Simulation summary

At the SevenNet-0 (machine-learned potential) level, SnNaKF6 in No. 149 shows a modulus of rigidity (Hill average) of 10.22 GPa, a VRH Young's modulus of 26.51 GPa, an elastic stiffness constant C11 of 43.18 GPa, an elastic stiffness constant C12 of 21.80 GPa, an elastic stiffness constant C13 of 13.51 GPa and an elastic stiffness constant C33 of 23.98 GPa.
At the rVV10 level, Sn2ZrS4Se2 in No. 8 shows a modulus of rigidity (Hill average) of 17.15 GPa, a VRH Young's modulus of 44.06 GPa and a νH of 0.284.
At the EAM (force field) level, Mo3W4 in No. 160 shows a modulus of rigidity (Hill average) of 142.2 GPa, a VRH Young's modulus of 367.4 GPa, an elastic stiffness constant C11 of 480.3 GPa, an elastic stiffness constant C12 of 197.8 GPa, an elastic stiffness constant C13 of 201.8 GPa and an elastic stiffness constant C33 of 480.0 GPa.
According to PET-OMAD-S (machine-learned potential), InAl5As4Bi2 in No. 156 has a modulus of rigidity (Hill average) of 22.36 GPa, a VRH Young's modulus of 58.94 GPa, an elastic stiffness constant C11 of 80.98 GPa, an elastic stiffness constant C12 of 40.62 GPa, an elastic stiffness constant C13 of 34.42 GPa and an elastic stiffness constant C33 of 107.1 GPa.
At the MACE-MPA-0 (machine-learned potential) level, SnZrMg4O8 in No. 10 shows a modulus of rigidity (Hill average) of 73.73 GPa, a VRH Young's modulus of 187.8 GPa, a max. Γ phonon freq. (computed cell) of 666.0 cm-1, an E_mix (ref. Mg2ZrO4 and Mg2SnO4, both Pbam) of 1.193 meV atom⁻¹, a νH of 0.274 and an isotropic aggregate VP of 7.345 km/s.
At the SevenNet-l3i5 (machine-learned potential) level, Ru3Al2Si in Cmmm shows a modulus of rigidity (Hill average) of 70.26 GPa, a VRH Young's modulus of 191.0 GPa, a νH of 0.359, an isotropic aggregate VP of 6.309 km/s, a polycrystalline transverse sound velocity of 2.956 km/s and an elastic Debye temperature θD of 418.6 K.
At the PET-MAD-S 1.6+D3(BJ) (machine-learned potential) level, Al4P2AsSb in Pmm2 shows a modulus of rigidity (Hill average) of 39.06 GPa, a VRH Young's modulus of 98.61 GPa, a max. Γ phonon freq. (computed cell) of 406.9 cm-1, a νH of 0.262, a theoretical Vickers hardness (Hv, empirical model) of 5.898 GPa and an isotropic aggregate VP of 6.030 km/s.
At the PET-MAD-S 1.6 (machine-learned potential) level, Ta3TiW4 in Cmmm shows a modulus of rigidity (Hill average) of 50.13 GPa, a VRH Young's modulus of 138.1 GPa, a νH of 0.377, an isotropic aggregate VP of 3.928 km/s, a polycrystalline transverse sound velocity of 1.743 km/s and an elastic Debye temperature θD of 229.2 K.